| compound | symmetry | system | functional | remark | result |
|---|---|---|---|---|---|
| O3 on Ir(211) with 1.6 preadsorbed MeCp ligands per nm² | - | supercell area of 1.82 nm² | r2SCAN+rVV10//rev-vdW-DF2 | the same calculation in rev-vdW-DF2 missed its lab check on clean surfaces; includes a transfer of charge that depends on the cell, and is probably overstated; an adsorbed state may be short-lived; only a state on top of the layer, and a chemisorbed one may have been missed; it may split as it lands | E_ad (negative = bound) -0.96 eV |
| gas-phase reaction Si(CH3)4 + HBr → SiBr(CH3)3 + CH4 | - | - | ωB97M-V//ωB97X-D3(BJ) | - | ΔH_r(T = 298 K) -110.0 kJ mol⁻¹; reaction Gibbs free energy (T = 100 °C, p = 1 bar) -112.3 kJ mol⁻¹; reaction Gibbs free energy (T = 200 °C, p = 1 bar) -112.6 kJ mol⁻¹; reaction Gibbs free energy (T = 300 °C, p = 1 bar) -112.8 kJ mol⁻¹; reaction Gibbs free energy (T = 400 °C, p = 1 bar) -112.8 kJ mol⁻¹ |
| hexagonal vanadium aluminum carbide | P6_3/mmc, no. 194 | Ti diffusing by the vacancy mechanism, substitutional on the Al site, paired with V_Al | DFT (r2SCAN) | - | m_Ti at the TS 0.51 μB; transition-state relaxation volume 1.9 Å3; minimum Ti-V distance at the transition state 2.46 Å; minimum Ti-Al distance at the transition state 2.56 Å |
| perovskite KNbO3 | - | (111) film at 0% biaxial strain, space group Cm, pseudocubic axes a ≤ b ≤ c | PBEsol on r2SCAN+rVV10 geometries | this method missed its lab check; functionals give different space groups | clamped-ion permittivity ε_∞,a 5.58; high-frequency dielectric constant along b 5.49; ε_∞ (E ∥ c) 5.49 |
| ZnTe (space group F-43m) doped with 5.6×10²⁰ cm⁻³ Cl occupying 3.12% of the Te sublattice | - | periodically repeated neutral impurity, at the pure host's r2SCAN+rVV10 lattice constants, SOC not included | LAK on r2SCAN geometries | not checked against measurements | calculated undoped host band gap 2.136 eV |
| Si(100)-(2×1):H,OH (one of each per dimer, OH at the same end of every dimer in a row) | - | band of the Mo-O stretch of O bonded to Mo and Si (mixed with the Si-O stretch of O bonded to Mo and Si; one mode per cell) at the reacting site after the step O-H* + MoO2Cl2 → O-MoO2Cl* + HCl, 1.2 nm² surface cell | rev-vdW-DF2 | the product may have lower forms | mean bond distance of the stretching bonds 1.860 Å |
| gas-phase reaction Al(C2H5)2(NH2) + NH3 → Al(C2H5)(NH2)2 + C2H6 | - | - | ωB97M-V//ωB97X-D3(BJ) | this method missed its lab check on activation energies | singlet TS enthalpy relative to isolated reactants (T = 298 K) 33.2 kJ mol⁻¹ |
| solid Os(C10H22N2)O2 (C10H22N2 has SMILES CC(C)(C)[N-]CC[N-]C(C)(C)C) | - | molecular crystal, space group Pbcn, 4 formula units per primitive cell | PBE0-D4//rev-vdW-DF2 | the same calculation in rev-vdW-DF2 missed its lab check on differences between like compounds; melting and decomposition are ignored; this method overstates metal-organics' vapor pressures, on average over tenfold | log10(p_vap/Pa) at 25 °C -1.3; log10(p_vap/Pa) at 100 °C 2.3; log10(p_vap/Pa) at 150 °C 3.9; log10(p_vap/Pa) at 200 °C 5.2; sublimation temperature at 1 Torr vapor pressure 369 K |
| the reaction CH3CH2I* → CH3CHI* + H* on Ru(0001) precovered with 0.6 cymene per nm² | - | 1.59 nm² cell, cymene: p-cymene | rev-vdW-DF2 | not checked against measurements | energy change of the surface reaction, each species adsorbed on its own 1.50 eV |
| V atom inserted into amorphous W36Si14N50 | - | initially placed in the largest voids and relaxed, averaged over sites | DFT (r2SCAN) | a learned potential made the glass | Bader charge of V at the transition state of the easiest hop 1.44 e; Bader atomic volume of V at the saddle point of the lowest-barrier jump 11.1 Å3; V magnetic moment at the saddle point of the easiest hop 1.60 μB; minimum V–neighbour separation at the saddle point of the most facile hop 1.96 Å |
| Na at an Ta site in a-Ta4N | - | average over sites | DFT (r2SCAN) | not checked against measurements; a learned potential made the glass | substitutional formation energy referenced to bulk Na and bulk Ta 2.75 eV |
| Re-doped 2H-MoTe2 (P63/mmc, 12.5% of Mo sites substituted, 1.6×10²¹ cm⁻³) | - | bulk vdW solid, neutral dopant array, undoped-host lattice parameters from r2SCAN+rVV10, site point group mm2, SOC off | LAK on r2SCAN+rVV10 geometries | not checked against measurements | calculated undoped host band gap 0.942 eV |